DFT results

According to DFT-r2SCAN, In$_2$Ga$_2$PAs$_3$ (R3m) (remark: doubtful: it includes the strain energy of another functional's geometry) has a formation energy per atom of -0.39 eV atom⁻¹.